First-principles data

Compound; Symmetry; Functional; Result; lab value
Ga5Si; P-1; r2SCAN; "density 5.31 g/cc; ΔE vs. competing phases 39 meV atom⁻¹; atomization energy per atom 3.10 eV per atom; DOS at EF 0.19 per eV per atom"; -
Ir2FeMg; #225; r2SCAN; "density 13.83 g/cc; ΔE vs. competing phases 16 meV atom⁻¹; atomization energy per atom 5.44 eV per atom; DOS at EF 0.32 per eV per atom"; -
TaSnAlO6; #60; r2SCAN+rVV10; "density 7.35 g/cc; ΔE vs. competing phases 11 meV atom⁻¹; atomization energy per atom 6.44 eV per atom"; -
Ga2AgAs; #1; r2SCAN+rVV10; "density 6.69 g/cc; ΔE vs. competing phases 40 meV atom⁻¹; atomization energy per atom 3.26 eV per atom; DOS at EF 0.17 per eV per atom"; -
Mg4La3Sb5O21; #1; r2SCAN+U; "density 5.80 g/cc; ΔE vs. competing phases 34 meV atom⁻¹"; -
Al2PtMn; #123; r2SCAN; "density 9.03 g/cc; ΔE vs. competing phases 123 meV atom⁻¹; atomization energy per atom 4.68 eV per atom; DOS at EF 0.40 per eV per atom"; -
HfGeAs2; #36; r2SCAN+rVV10; "density 7.94 g/cc; ΔE vs. competing phases 300 meV atom⁻¹; atomization energy per atom 4.58 eV per atom; DOS at EF 0.18 per eV per atom"; -
Ti2SiC MAX phase; -; r2SCAN; "density 4.39 g/cc; ΔE vs. competing phases 34 meV atom⁻¹; atomization energy per atom 6.27 eV per atom; DOS at EF 0.36 per eV per atom"; -
GaO; Pnnm; r2SCAN+rVV10; "density 5.13 g/cc; ΔE vs. competing phases 37 meV atom⁻¹; atomization energy per atom 4.70 eV per atom"; -
AlFeLa; #129; r2SCAN+rVV10; "density 5.66 g/cc; ΔE vs. competing phases 274 meV atom⁻¹; atomization energy per atom 4.33 eV per atom; DOS at EF 0.65 per eV per atom"; -
ZrPb3O5; #2; r2SCAN+rVV10; "density 8.38 g/cc; ΔE vs. competing phases 46 meV atom⁻¹; atomization energy per atom 5.35 eV per atom"; -
HfPtTeSe6; #156; r2SCAN+rVV10; "density 7.31 g/cc; ΔE vs. competing phases 94 meV atom⁻¹; atomization energy per atom 4.08 eV per atom"; -
Ge3MoO6; #2; r2SCAN+U+rVV10; "density 4.59 g/cc; ΔE vs. competing phases 111 meV atom⁻¹"; -
MgPtSn2; Cmcm; r2SCAN; "density 8.86 g/cc; ΔE vs. competing phases 138 meV atom⁻¹; atomization energy per atom 3.89 eV per atom; DOS at EF 0.29 per eV per atom"; -
BaZnO; Cmcm; r2SCAN; "density 6.35 g/cc; ΔE vs. competing phases 41 meV atom⁻¹; atomization energy per atom 3.94 eV per atom; DOS at EF 0.10 per eV per atom"; -
Fe2W4Ge; #139; r2SCAN; "density 14.94 g/cc; ΔE vs. competing phases 297 meV atom⁻¹; atomization energy per atom 6.17 eV per atom; DOS at EF 0.67 per eV per atom"; -
CdNa2OF2; #129; r2SCAN+rVV10; "density 4.76 g/cc; ΔE vs. competing phases 30 meV atom⁻¹; atomization energy per atom 3.76 eV per atom"; -
Si2Bi2Se; #8; r2SCAN+rVV10; "density 6.39 g/cc; ΔE vs. competing phases 89 meV atom⁻¹; atomization energy per atom 3.56 eV per atom; DOS at EF 0.16 per eV per atom"; -
Ta3Te; #12; r2SCAN; "density 12.42 g/cc; ΔE vs. competing phases 61 meV atom⁻¹; atomization energy per atom 6.68 eV per atom; DOS at EF 0.87 per eV per atom"; -
Sr2GeO3; #62; r2SCAN; "density 4.89 g/cc; atomization energy per atom 5.23 eV per atom"; -
SnInBSe5; #2; r2SCAN+rVV10; "density 5.03 g/cc; ΔE vs. competing phases 139 meV atom⁻¹; atomization energy per atom 3.54 eV per atom"; -
BeGeN2; #26; r2SCAN; "density 4.96 g/cc; atomization energy per atom 5.08 eV per atom"; -
SnCoF7; #148; r2SCAN+U+rVV10; density 4.59 g/cc; -
Ti6CN2; #136; r2SCAN; "density 4.82 g/cc; ΔE vs. competing phases -3 meV atom⁻¹; atomization energy per atom 6.26 eV per atom; DOS at EF 0.47 per eV per atom"; -
SnCaBa; #62; r2SCAN; "density 4.30 g/cc; ΔE vs. competing phases -58 meV atom⁻¹; atomization energy per atom 3.27 eV per atom"; -
Mn3YO5; #156; r2SCAN; "density 4.83 g/cc; atomization energy per atom 5.61 eV per atom"; -
strontium dioxide (SrO2); #148; r2SCAN; "density 3.16 g/cc; ΔE vs. competing phases 198 meV atom⁻¹; atomization energy per atom 4.39 eV per atom"; SrO2 (tetragonal, I4/mmm): density = 4.71 g/cm³ (X-ray density)
zinc monoxide (ZnO); -; r2SCAN+rVV10; "density 5.77 g/cc; atomization energy per atom 3.93 eV per atom"; density = 5.68 g/cm³ (hexagonal (6mm), single crystal), cohesive energy = 728.18 kJ/mol (atomisation enthalpy at 298 K)
TlCuF3; I4/mcm; r2SCAN; "density 7.50 g/cc; ΔE vs. competing phases -32 meV atom⁻¹; atomization energy per atom 3.63 eV per atom"; -
CrMgN2; #166; r2SCAN; "density 4.71 g/cc; ΔE vs. competing phases 32 meV atom⁻¹; atomization energy per atom 4.53 eV per atom; DOS at EF 0.26 per eV per atom"; -
vanadium dioxide fluoride (VO2F); #1; r2SCAN; "density 3.51 g/cc; atomization energy per atom 5.45 eV per atom"; -
GeMoO4; #198; r2SCAN; "density 4.02 g/cc; ΔE vs. competing phases 177 meV atom⁻¹; atomization energy per atom 5.27 eV per atom"; -